Formula  Symmetry  System  Theory  Remark  Result
Y2Ni6AlTl3  C2/m  +1% biaxial strain in the (100) plane  PET-OMat-S (machine-learned potential)  -  strain-induced change in total energy 1.390 meV per atom; mean biaxial stress (tension positive) 1.254 GPa
willemite-II Si3N4  I-43d  +1% biaxial strain in the (001) plane  PBEsol  -  strain-induced change in total energy 2.067 meV per atom; mean biaxial stress (tension positive) 3.581 GPa
trigonal ZrTi2Pt3Si3  P3m1  +2% biaxial strain in the (0001) plane, other dimensions held  PET-OMat-S+D3(BJ) (machine-learned potential)  -  strain-induced change in total energy 16.47 meV per atom; mean biaxial stress (tension positive) 7.263 GPa
tetragonal CuAl8  I4/mmm  +2% biaxial strain in the (001) plane  HSEsol  doubtful  strain-induced change in total energy 7.787 meV per atom
monoclinic HfS2Br2  C2/m  +1.5% biaxial strain in the (001) plane  r2SCAN+D3(BJ)  -  strain-induced change in total energy 3.236 meV per atom; mean biaxial stress (tension positive) 1.390 GPa
trigonal TiNb3CN3  P3m1  +0.8% biaxial strain in the (0001) plane  PET-OMAD-S (machine-learned potential)  -  strain-induced change in total energy 1.026 meV per atom; mean biaxial stress (tension positive) 2.054 GPa
monoclinic CsRbAg6Te4  C2/m  +0.8% uniaxial strain along [001]  r2SCAN  -  strain-induced change in total energy 0.094 meV per atom; uniaxial tensile stress (negative in compression) 0.100 GPa
rhombohedral Ba2BiBr  R-3m  -2% biaxial strain in the (0001) plane  r2SCAN  -  strain-induced change in total energy 4.600 meV per atom; mean biaxial stress (tension positive) -0.817 GPa
rhombohedral TiZrCN  R3m  -2.4% uniaxial strain along [1-100]  PET-OMAD-S (machine-learned potential)  -  strain-induced change in total energy 7.500 meV per atom; uniaxial tensile stress (negative in compression) -9.227 GPa
foordite (tin niobate)  -  +3% biaxial strain in the (001) plane  PBEsol  -  strain-induced change in total energy 14.13 meV per atom; mean biaxial stress (tension positive) 5.881 GPa
Ni2In-type MnFeGe  P63/mmc  +3% uniaxial strain along [1-100]  MACE-MPA-0 (machine-learned potential)  -  strain-induced change in total energy 3.941 meV per atom; uniaxial tensile stress (negative in compression) 2.919 GPa
ZrTiSe2H2Br2  R3m  -0.75% biaxial strain in the (0001) plane  r2SCAN+D3(BJ)  -  strain-induced change in total energy 1.351 meV per atom; mean biaxial stress (tension positive) -1.558 GPa
YSc2Al2N5  R3m  -1% biaxial strain in the (0001) plane  r2SCAN  -  strain-induced change in total energy 3.699 meV per atom; mean biaxial stress (tension positive) -5.280 GPa
B19 TiPd  Pmma  +1% uniaxial strain along [001]  MACE-MPA-0 (machine-learned potential)  -  strain-induced change in total energy 0.729 meV per atom; uniaxial tensile stress (negative in compression) 1.504 GPa
Y3Sc3RhPbSi  P-6  -3.6% biaxial strain in the (0001) plane, other dimensions held  r2SCAN  -  strain-induced change in total energy 36.32 meV per atom; mean biaxial stress (tension positive) -7.098 GPa
trigonal CV2  P-3m1  +2.4% uniaxial strain along [0001], other dimensions held  PET-MAD-S 1.6 (machine-learned potential)  -  strain-induced change in total energy 8.790 meV per atom; uniaxial tensile stress (negative in compression) 10.45 GPa
CaNi2As2  P4/nmm  -1.5% biaxial strain in the (001) plane  r2SCAN  -  strain-induced change in total energy 3.902 meV per atom; mean biaxial stress (tension positive) -2.361 GPa
trigonal SrAg2SeTe  P3m1  +3% biaxial strain in the (10-10) plane, other dimensions held  rev-vdW-DF2  -  strain-induced change in total energy 14.74 meV per atom; mean biaxial stress (tension positive) 2.680 GPa
orthorhombic Sr3SiO  Imma  -0.5% biaxial strain in the (100) plane  r2SCAN  -  strain-induced change in total energy 0.534 meV per atom; mean biaxial stress (tension positive) -0.600 GPa
Sr8SnPbO12  R-3  -2% uniaxial strain along [11-20]  PET-MAD-S 1.6+D3(BJ) (machine-learned potential)  -  strain-induced change in total energy 2.081 meV per atom; uniaxial tensile stress (negative in compression) -2.180 GPa
trigonal Ti8Al4CN3  P-3m1  -3% uniaxial strain along [1-100], other dimensions held  PET-MAD-S 1.6 (machine-learned potential)  -  strain-induced change in total energy 11.44 meV per atom; uniaxial tensile stress (negative in compression) -9.134 GPa
monoclinic La4Bi3Te  P2/c  -1% biaxial strain in the (100) plane  MACE-MPA-0 (machine-learned potential)  -  strain-induced change in total energy 1.602 meV per atom; mean biaxial stress (tension positive) -0.709 GPa
hexagonal ScNi5  P6/mmm  +6.75% shear strain between [1-100] and [11-20]  CHGNet 0.3.0 (machine-learned potential)  -  strain-induced change in total energy 8.843 meV per atom; shear stress τ 3.468 GPa
trigonal Ti2ZrSe5Te  P3m1  +3% biaxial strain in the (0001) plane, other dimensions held  rev-vdW-DF2  -  strain-induced change in total energy 14.06 meV per atom; mean biaxial stress (tension positive) 3.188 GPa
monoclinic InAl5As5Sb  Cm  +1.6% uniaxial strain along [010], other dimensions held  PBEsol  -  strain-induced change in total energy 2.253 meV per atom; uniaxial tensile stress (negative in compression) 1.825 GPa
trigonal Ba3Mn2FeO9  P3m1  +1.5% biaxial strain in the (0001) plane  MACE-MPA-0 (machine-learned potential)  doubtful  strain-induced change in total energy 4.464 meV per atom; mean biaxial stress (tension positive) 3.534 GPa
tetragonal Cr5Ir  P4/mmm  -3% biaxial strain in the (100) plane, other dimensions held  PET-OMat-S (machine-learned potential)  -  strain-induced change in total energy 39.16 meV per atom; mean biaxial stress (tension positive) -18.93 GPa
Mg2Mo4NiRh5  I4/mmm  +2% biaxial strain in the (001) plane, other dimensions held  PET-OMat-S (machine-learned potential)  -  strain-induced change in total energy 14.82 meV per atom; mean biaxial stress (tension positive) 7.584 GPa
Fe14CoCd  Cmmm  +2.4% biaxial strain in the (001) plane  PBEsol  doubtful  strain-induced change in total energy 11.77 meV per atom
orthorhombic Fe5Al6  Immm  +1% biaxial strain in the (010) plane  PET-OMat-S (machine-learned potential)  -  strain-induced change in total energy 1.501 meV per atom; mean biaxial stress (tension positive) 1.846 GPa
rhombohedral Sn7Se5Te2  R-3m  +2.25% shear strain between [0001] and [1-100]  r2SCAN  -  strain-induced change in total energy 2.102 meV per atom; shear stress τ 1.037 GPa
trigonal Cd3ZnSSe3  P3m1  -0.75% uniaxial strain along [1-100]  Stillinger-Weber (force field)  -  strain-induced change in total energy 0.400 meV per atom; uniaxial tensile stress (negative in compression) -0.674 GPa